- Ba1 F4 Ni1(010) surface (Cmc21), 21.6 Å slab: PET-OMat-S (machine-learned potential) surface energy 0.30 J/m2
- Be1 S2 Zn1 (P-4m2), chlorine at the sulfur position, substitution level 1/16: DFT-HSE06 substitution energy 2.63 eV
- Ge1 Hf1 Mo1(001) surface (Pnma), 12.4 Å slab: rev-vdW-DF2 (remark: doubtful: it includes the strain energy of another functional's geometry) surface energy 2.32 J/m2
- NaIn2GaI4 (P2/m), neutral I vacancy (next to 1 Ga, 3 In and 2 Na), 32-atom cell, from the pure elements: DFT-r2SCAN defect formation energy 2.82 eV
- Br4 I2 K2 Ti1(001) surface (C2/m), 6.2 Å slab: rev-vdW-DF2 ionization energy 6.11 eV
- Al2 Cu1 Mo1 (Cmmm), neutral molybdenum-on-copper antisite, calculated in a cell of 32 atoms: DFT-r2SCAN mean outward shift of the defect site's first shell of neighbours 0.041 Å, largest shift of a host atom 0.079 Å
- Pt3 Se7 Te1 Zr1 (P3m1), phosphorus at the selenium position (site 7 of 7), substitution level 1/21: r²SCAN+D3(BJ) (remark: doubtful: the average over energy may be far from the value at the Fermi level itself, and can even change the other way) density of states within about 0.4 eV of the Fermi level 0.168 states/eV per atom
- Al3 Cu4 Ga1 Y2 (P-4m2), neutral aluminum-on-yttrium antisite, calculated in a cell of 30 atoms: DFT-HSE06 density of states within about 0.4 eV of the Fermi level 0.352 states/eV per atom
- Sr2CdTeO6 (C2/m): DFT (LDA) (remark: doubtful) hole mass (harmonic mean over directions) 2.267 m_e
- Ag1 Ga1 Mg2 Se4 (I-42m): SevenNet-l3i5 (machine-learned potential) shear modulus (Hill average) 15.21 GPa, Young's modulus (Hill average) 41.04 GPa, elastic constant C11 61.63 GPa, elastic constant C12 38.55 GPa, elastic constant C13 39.13 GPa, elastic constant C33 52.68 GPa
- C2 Hf5 Ta1 (P3m1), neutral vacant carbon site (next to 6 Hf), calculated in a cell of 32 atoms: DFT-HSE06 density of states within about 0.4 eV of the Fermi level 0.594 states/eV per atom
- YScAgCu (P4mm), (110) surface, 9.5 Å film: DFT-HSE06 density of states within about 0.2 eV of the Fermi level 0.691 states/eV per atom
- Ag1 Cu2 Fr3 Sb2 (C2/m): DFT-PBEsol mean electron mass 0.31 m_e
- Co1 Fe2 Mn1 Ni2 (P4mm): PET-OMat-S (machine-learned potential) energy of formation -0.02 eV/atom
- UBC (Cmcm), (100) surface, 5.4 Å film: SG4 (remark: doubtful: it includes the strain energy of another functional's geometry) surface energy 3.09 J/m2
- Ni1 Rh2 Ti1 (P4/mmm), neutral nickel-on-rhodium antisite, 32-atom supercell, elemental reference states: r²SCAN+rVV10 defect formation energy 0.38 eV